First-principles data

Within transition-state theory on r2SCAN+rVV10, the reaction Ru(tmm)(CO)3 → Ru(tmm)(CO)2* + CO* (Ru(tmm)(CO)3 = tricarbonyl(trimethylenemethane)ruthenium) at a full inhibitor layer of 3-hexyne (bound by hexyne → C6H9* + ½ H2; 3.3 per nm²) on bare Mo(110) (1.54 nm² cell, gas at 10 Pa) (remark: not checked against measurements; from a constrained structure, not a true saddle; with estimated vibrations) is found to have a kB T² d ln k/dT for the reaction from the adsorbed state at 250 °C of 1.66 eV, a log10(ν / s⁻¹) of the reaction out of the adsorbed state at 250 °C of 10.8, a common logarithm of the forward reaction rate coefficient (per second, from the adsorbed state) at 250 °C of -5.1, a lg(k_rev/s⁻¹), T = 250 °C of -5.3 and a log10 of the reaction probability per surface collision at 250 °C of -18.9.
Within HSE06, amorphous indium gallium zinc oxide (In:Ga:Zn = 10:1:1 in atomic ratio) with interstitial hydrogen (average of 3 sites, each coordinated by 1 In) (remark: a learned potential made the glass; not checked against measurements; in r2SCAN it would probably ionise first at some sites) is found to have a smallest activation energy for an elementary H jump between metal cations, charge state -1 of 0.56 eV.
The reaction Mo(cht)(CO)3 → Mo(cht)(CO)2* + CO (Mo(cht)(CO)3 = tricarbonyl(cycloheptatriene)molybdenum) at a full inhibitor layer of butanal (bound by butanal → C4H8O*; 0.9 per nm²) on amorphous Si3N4 surface with 4.3 NH2 nm⁻² and 4.3 NH nm⁻² (lateral cell area 1.16 nm², under 10 Pa of gas) was studied in transition-state theory on optB88-vdW//r2SCAN+rVV10 (remark: not checked against measurements; an unconfirmed saddle; its edge-sharing tetrahedra may be unusually reactive; one patch of a glass that a learned potential made; the slab has a lower form; with estimated vibrations), where its log10(net TOF / s⁻¹) at 150 °C, without competing reactions equals -5.7, its log10(net TOF / s⁻¹) at 250 °C, without competing reactions equals -4.9 and its log10(net TOF / s⁻¹) at 350 °C, without competing reactions equals -4.4.
Within PBE0-D3(BJ)//ωB97X-D3(BJ), the gas-phase dissociative ionization e⁻ + HfF4(SMe2) → HfF3(SMe2)⁺ + F + 2 e⁻ (remark: not checked against measurements) is found to have a thermochemical onset at 0 K of 12.47 eV.